DFT results

## C4F4S3 (P-1)
DD-RSH-CAM results
theoretical smallest direct gap: 5.289 eV

## CdSc2SnO6 (R3)
r2SCANh results
theoretical smallest direct gap: 4.128 eV
median energy of the optical transitions: 9.263 eV

## Rb2CuCl3 (I4/mmm, No. 139)
DFT-HSE06 results
theoretical smallest direct gap: 3.779 eV
hole mass (harmonic mean over directions): 2.345 m_e

## Ca2SrUO6 (R-3, No. 148)
PBEsol+U+D4 results
theoretical smallest direct gap: 3.472 eV